Computed values

TlAlSe2 (space group I4/mcm), +1.5% biaxial strain in the (100) plane
functional: GW (G0W0 from PBE)
computed band gap E_g: 1.2 eV

AsNi (space group Cmc21, #36)
functional: PBEsol
computed band gap E_g: 0.0 eV
experimental value: AsNi (niccolite, P63/mmc): band gap = 0 eV (metallic, no gap)